Compound, Space group, System, Method, Remark, Result
Ti2Al3Ag3, Pm, -, PET-OMat-S (machine-learned potential), -, ν_VRH 0.321; longitudinal wave speed c_L in a polycrystal 5.060 km/s; polycrystalline transverse sound velocity 2.596 km/s; Debye temperature from elastic constants 338.3 K
Ba3As5PN8O6, P1, -, DFT (PBEsol), doubtful: the cell isn't fully relaxed, electron effective mass m* 0.45 m₀
magnesium tin telluride MgSnTe2, R-3m, under 2 GPa, HSE12s, -, V/N 28.1 Å³/atom
SrAu2GeS2Se2, C2, -, TASK, -, electron effective mass m* 0.64 m₀
W-Cu-Ni compound WCu2Ni, P4/mmm, using the WRu2Ni cell parameters, HSE06 hybrid DFT, -, computed bandgap 0.00 eV
Y-Zn-Ga compound YZn2Ga2, Fmmm, -, BLYP, -, V/N 19.7 Å³/atom
platinum silicide Pt3Si2, R-3m, -, MACE-MPA-0 (machine-learned potential), -, single-crystal elastic constant C11 216.6 GPa; single-crystal elastic constant C12 193.5 GPa; single-crystal elastic constant C13 108.8 GPa; single-crystal elastic constant C33 249.0 GPa; single-crystal elastic constant C44 -117.5 GPa
Zr2TaNbO8F2, P2, +0.75% biaxial strain parallel to (001), HSE06 hybrid DFT, without LO-TO splitting, highest-frequency Γ mode without LO–TO splitting 918 cm⁻¹